When a Zn atom (bonded to 4 O; 3.80 Å from the defect) at an O vacancy holding one H (charge -1; as H on metal; the missing O was bonded to 1 Ga and 2 Zn; nearest metals Ga at 1.5 Å, Zn at 1.5 Å, Zn at 1.9 Å, Zn at 3.1 Å and Zn at 3.2 Å) in amorphous Ga-Zn mixed oxide with a molar Ga-to-Zn ratio of 1:5 is calculated with r²SCAN (remark: not checked against measurements; a learned potential made the glass; it may ionize in a larger cell; metals trap two of the electrons, and in HSE06 such forms are almost never as stable as charge +1; without the cell's charged background, about 0.2 eV higher per unit of positive charge; with the core hole its sign may differ), the initial-state Zn 1s core-level shift (CLS) from the mean Zn binding energy in the defect-free film is 0.26 eV and the defect-induced initial-state shift in the Zn 1s binding energy of the same atom is -0.10 eV.
We ran r²SCAN on a Zn atom (bonded to 4 O; 3.92 Å from the defect) at an O vacancy with one H 2.6 Å away (charge -1; as H on metal; the missing O was bonded to 4 Zn; the metals nearest to the vacant site are Zn at 1.5 Å, Zn at 1.6 Å, Zn at 1.8 Å, Zn at 2.1 Å and Zn at 3.5 Å) in amorphous Ga-Zn mixed oxide with a molar Ga-to-Zn ratio of 1:2 (remark: not checked against measurements; a learned potential made the glass; metals trap two of the electrons, and in HSE06 such forms are almost never as stable as charge +1; without the cell's charged background, about 0.2 eV higher per unit of positive charge; with the core hole its sign may differ) and found that its initial-state Zn 1s core-level shift (CLS) from the mean Zn binding energy in the defect-free film is 0.05 eV and its defect-induced initial-state shift in the Zn 1s binding energy of the same atom is -0.12 eV.